DFT results

According to TASK, ordered Sc$_{0.875}$Al$_{0.125}$N in I4/mmm has a m$_e$* of 0.28 mₑ.

According to PBEsol, TiNbV$_4$ intermetallic in F-43m has a directionally averaged bare plasma frequency of 3.751 eV, a directionally averaged resistivity–mean free path product of 6.610 10⁻¹⁶ Ω m², a Poisson's ratio ν$_H$ in the Hill approximation of 0.445, a longitudinal sound velocity v$_l$ (polycrystalline) of 5.602 km/s, a transverse wave speed c$_T$ in a polycrystalline solid of 1.759 km/s and an elastic Debye temperature θ$_D$ of 244.6 K.